crystal & space group & case & method & result \\
\hline
Al2 As2 Ga1 In1 Sb2 & Pm & biaxial ε$_∥$ = -0.75%, (010) plane & HISS+SOC & calculated band gap 0.89 eV \\
As5 Ga4 In1 & Imm2 & - & PET-OMat-S (machine-learned potential) & volume per atom 24.9 Å3/atom \\